Task: estimate the PBEsol on HSE06 geometries result for a defect pair of a nitrogen dopant on an oxygen site and a zinc dopant on a gallium site (N(O)–Zn(Ga)) in beta-Ga2O3 (charge +3, spin 1/2, on the Ga site with 4 O at a mean 1.84 Å and the O site with 3 Ga at a mean 1.91 Å, about Cs symmetry, nucleus: Ga with 4 O at 1.78 to 1.97 Å, 2.64 Å from the atom with the most spin, mean of 2 alike) (remark: the isotropic part lacks core polarization).
Answer: A_iso(⁶⁹Ga) 111 MHz and ⁶⁹Ga anisotropic hyperfine parameter b (A∥ = a + 2b) 7.07 MHz